First-principles data

DFT (PBEsol) gives Ga1 In2 Se1 Te2 (P-3m1, No. 164) a volume of 26.0 Å³ per atom. DFT (PBEsol) gives Ga1 Mg1 Pd1 Pt1 (Pmmm, No. 47) a bulk modulus of 153 GPa. r2SCAN meta-GGA predicts that Al3 As6 Ga4 P1 (R3m, No. 160) has a hole mass (harmonic mean over directions) of 0.203 m_e. optB88-vdW gives Br1 Ca1 S2 Sb1 (C2/m, No. 12) a volume of 27.5 Å³ per atom. r2SCAN meta-GGA predicts that Br1 Cl3 Cs1 O1 V1 (P1, No. 1) ((100) biaxial strain, ε = +2%) (remark: doubtful) has a mean electronic relative permittivity of 3.192 and a long-wavelength refractive index (mean over directions) of 1.787. r²SCAN+rVV10 predicts that Mo3 S1 Te5 (P3m1, No. 156) has a lowest optical phonon at the zone centre (negative if imaginary) of 11.43 cm⁻¹. r2SCAN meta-GGA predicts that Pb3Sn3Se2Te4 (C2/m) (+1.5% biaxial strain in the (010) plane) has a longest distance from Se to its first shell of neighbours of 3.320 Å and a strain normal to the (010) plane of -0.741 %. r2SCAN meta-GGA gives Al5 Ga1 P6 (P-4m2, No. 115) (P = 1 GPa) (remark: without LO-TO splitting) a top optical phonon of 496 cm⁻¹. r2SCAN meta-GGA gives LiCaScF6 (P-6) a lowest optical phonon at the zone centre (negative if imaginary) of -141.4 cm⁻¹, a mean electronic relative permittivity of 2.476, a long-wavelength refractive index (mean over directions) of 1.573 and a birefringence (extraordinary less ordinary index) of 0.039. HSE06 hybrid DFT gives Al3 Hg3 O2 S1 Sb3 (Cm, No. 8) a calculated smallest direct gap of 1.109 eV. PBEsol+SOC gives Ca1 Mn2 Sn2 (I4/mmm, No. 139) a density of states within about 0.2 eV of the Fermi level of 0.595 states/eV per atom, a largest spin moment on one atom of 3.272 μB and a largest orbital moment on one atom, in size of 0.025 μB. LAK predicts that O1 Pb1 (Pnma, No. 62) has a calculated band gap of 2.19 eV. Experiment gives O1 Pb1 (phase not stated) a band gap of 2.8 eV.